DFT results

- amorphous InGaZnO_x (In/Ga/Zn molar ratio 5/1/3), O atom (bonded to 3 In and 1 Zn; 2.59 Å from the defect) at an O vacancy holding one H (charge -1; as H on metal; the missing O was bonded to 3 In and 1 Zn; nearest metals In at 1.9 Å, Zn at 2.3 Å, In at 2.3 Å, In at 2.5 Å and In at 3.7 Å): r2SCAN (remark: such values missed their lab check; a learned potential made the glass; it may ionize in a larger cell; metals trap two of the electrons, and in HSE06 such forms are almost never as stable as charge +1; the sign means little, as η is near 1) oxygen-17 quadrupolar coupling C_Q -1.29 MHz, EFG asymmetry parameter η 0.91
- amorphous Si3N4 with 4.3 NH2 and 4.3 NH per nm², reaction Ru(tmm)(CO)3 → Ru(tmm)(CO)2* + CO (Ru(tmm)(CO)3 = tricarbonyl(trimethylenemethane)ruthenium) at a full inhibitor layer of butanoic acid (bound by nPrCOOH + NH2* → C4H7O2* + NH3; 4.3 per nm²), less one molecule per cell,, 1.16 nm² cell, gas at 10 Pa: transition-state theory on HSE06-D3(BJ)//r2SCAN+rVV10 (remark: not checked against measurements; its edge-sharing tetrahedra may be unusually reactive; one patch of a glass that a learned potential made; the slab has a lower form; with estimated vibrations) log10 of the first-order rate constant for reaction of the adsorbed species, in s⁻¹, at 250 °C -8.3
- amorphous gallium zinc oxide with an atomic Ga:Zn ratio of 1:5, O atom (neighbours Zn at 1.91 Å (which has 4 O), Ga at 1.94 Å (4 O), Zn at 1.95 Å (4 O), Zn at 2.00 Å (3 O); 2.83 Å from the defect) at an O vacancy holding one H (charge +1; as H on metal; the missing O was bonded to 4 Zn; nearest metals Zn at 1.8 Å, Zn at 1.9 Å, Zn at 1.9 Å, Zn at 2.7 Å and Ga at 3.8 Å): LAK on r2SCAN geometries (remark: such values missed their lab check; a learned potential made the glass; the sign means little, as η is near 1) oxygen-17 quadrupolar coupling C_Q -2.01 MHz, EFG asymmetry parameter η 0.95
- gaseous TaEt5: PBE0-D3(BJ) interatomic distance between the central tantalum atom and the carbon atom of the ligand 2.173 angstrom, partial charge on the central Ta from IAO population analysis 1.39 e, q(Ta) of the central atom from Bader analysis 2.27 e
- amorphous gallium zinc oxide (1:2 Ga:Zn) with one O replaced by N, O site with bonds to Ga (1.83, 1.85 Å) and Zn (1.99 Å) before defect formation, εF at the CBM, μ = ½E(N2) and ½E(O2): DD-PBE0 (remark: a learned potential made the glass; not checked against measurements, and a related check on crystals missed; a single hole may be bound too weakly; one site in one model) E_f (q = 0) 4.80 eV
- reaction [MoO3F(H2O)2]⁻(aq) ⇌ [MoO3F(OH)(H2O)]²⁻(aq) + H⁺(aq): r2SCAN-D4/SMD//B3LYP-D4 with 12 explicit outer waters (remark: the same calculation in ωB97M-V/SMD missed its lab check; the method's mean absolute error on like measurements is 2.6 log units) −log₁₀ Ka (T = 25 °C) 7.3
- HfCl4/m-HfO2(001) (clean surface), coverage 0.95 × 10¹⁴ cm⁻², molecular state: r2SCAN+rVV10 (remark: not checked against measurements; partly dissociated, with a bond stretched by over 18%; the surface is metastable, as it has a lower form; a bond of the surface opens) adsorbate binding energy Eb (more negative = stronger binding) -4.39 eV
- the gas-phase reaction In(iPr-amd) + H2O → In(OH) + HiPr-amd, iPr-amd: N,N'-diisopropylacetamidinato: PBE0-D3(BJ) absolute wavenumber of the transition state's imaginary normal mode 67 1/cm, d(O-H) of the breaking bond in the transition state 1.073 angstrom, d(In-N) of the breaking bond in the transition state 3.138 angstrom, length of the incipient N-H bond at the first-order saddle point 1.477 angstrom, length of the incipient In-O bond at the first-order saddle point 2.350 angstrom